DFT results

| formula | system | theory | remark | energy change on segregation from the lowest-energy site in bulk Mo (negative if energetically favourable) [eV] |
|---|---|---|---|---|
| N diffusion along the Σ7 (321)[-111] symmetric tilt grain boundary in bcc Mo | - | r2SCAN meta-GGA | this method missed its lab check | -1.73 |
| H diffusion along the coincidence interface of Mo(110) with bcc Ta(110) | near-coincidence match 9:8, rotated through 19.5°, Ta layer strained in plane by 1.1% and 1.1% | DFT (PBEsol) | the same calculation in r2SCAN missed its lab check; an idealized interface; the defect probably lies lower away from the interface; an atom of the conductor has entered the other material | -0.39 |